Simulation summary

r2SCAN predicts that CuLiS3U (Cmcm) has a total magnetic moment per atom of 0.3 μB per atom.